## CoRu₅Sn₆ in C2/m, +1.2% biaxial strain in the (001) plane
LDA results
density of states within about 0.4 eV of the Fermi energy: 1.165 states/eV per atom
spin polarisation in the vicinity of the Fermi level: -18.53 %
largest on-site spin moment: 1.030 Bohr magnetons

## SrCaZnP₂ in Cmc2₁
r²SCAN results
a-axis lattice constant: 4.150 Å
cell parameter along the b axis: 16.20 Å
cell length c: 6.959 Å
crystal density: 3.622 g/cc
average nearest-neighbour interatomic distance: 2.669 Å

## NbRh₂Co in P4/mmm
HSE06 results
bulk modulus B: 277 GPa

## Mg2LaZnSb3 in P63/mmc
v2-sregTM results
effective mass of electrons: 0.47 m0

## PbPdPt₂O₆ in Cmmm
LDA results
average volume per atom: 12.1 Å³ per atom

## ZrPo in P63/mmc, +0.5% uniaxial strain along [1-100]
r²SCAN results
mean transverse strain ε_trans: -0.157 %

## C11b niobium disilicide, +2.25% shear strain between [100] and [001]
r²SCAN results
average nearest-neighbour interatomic distance: 2.656 Å
shortest Nb–X distance (X in the first shell): 2.681 Å
d_max from Nb to its first coordination shell: 2.719 Å

## Ti6FeGa2 in P-62m
HSE06 results
average volume per atom: 15.7 Å³ per atom

## ordered InAs₀.₂₅P₀.₂₅Sb₀.₅ in I-4, +0.75% shear strain between [001] and [110]
SG4 results
strain energy: 0.158 meV per atom
tangential stress: 0.224 GPa

## Mn₄CoAl₅ in P4/mmm
PET-OMat-S (machine-learned potential) results
single-crystal elastic constant C44: 121.9 GPa
Hill-averaged Poisson ratio: 0.242
longitudinal wave velocity of the polycrystalline aggregate: 7.103 km/s
vt (polycrystal): 4.142 km/s
θD from elastic constants: 582.7 K

## α-SnSe in Pnma, +1.12% shear strain between [010] and [001]
r2SCAN+rVV10 results
effective mass of electrons: 0.22 m0

## corundum-type V2O3 in R-3c, +0.5% biaxial strain in the (11-20) plane
PBEsol results
net spin moment: 0.44 μ_B/atom

## Ti₅Ge₃Se in P6₃/mcm
PBEsol results
E_form: -0.82 eV per atom

## AlNiO3 in R3c, on the lattice of TiNiO3
r²SCAN results
average nearest-neighbour interatomic distance: 1.959 Å
Al-site bond length averaged over the 6 nearest neighbours: 1.989 Å

## Fe5SbAs3 in Imm2, +4.5% shear strain between [001] and [100]
r²SCAN results
density of states within about 0.2 eV of the Fermi energy: 0.621 states/eV per atom
spin polarisation in the vicinity of the Fermi level: -41.70 %
largest on-site spin moment: 2.879 Bohr magnetons
strain energy: 3.847 meV per atom
tangential stress: 1.753 GPa

## In₄B₂Sb₃As₃ in P-4m2
HSE06 results
calculated energy gap: 0.00 eV

## La₂NiAlO₆ in R-3, no spin
HSE06 results
density of states within about 0.4 eV of the Fermi energy: 0.283 states/eV per atom

## Fr₂NiF₆ in Fm-3m, +0.75% biaxial strain in the (001) plane
DSH results
calculated min. direct gap: 8.224 eV

## CaBeAsH in P3m1, on the lattice of CaBePH
r2SCAN+SOC results
harmonic mean of the directional hole effective masses: 0.446 m0

## AgGaSO in Pc, P1 order with 50% unlike pairs
evGW@r2SCAN results
median optical transition energy: 7.694 eV

## ScFeO₃ in P4mm
r2SCAN+rVV10 results
E_form: -2.53 eV per atom

## ordered Zr₀.₇₅Ti₀.₂₅Sb in P3m1
SevenNet-l3i5 (machine-learned potential) results
E_form: -0.61 eV per atom

## Ba₃In₂Bi₄ in C2/m, +1% uniaxial strain along [001]
r²SCAN results
a-axis lattice constant: 18.01 Å
cell parameter along the b axis: 4.887 Å
cell length c: 8.491 Å
crystal density: 6.940 g/cc
average nearest-neighbour interatomic distance: 3.202 Å
shortest In–X distance (X in the first shell): 2.967 Å

## Ti₅Ru₃ in P4/mmm
r2SCAN-L results
E_form: -0.60 eV per atom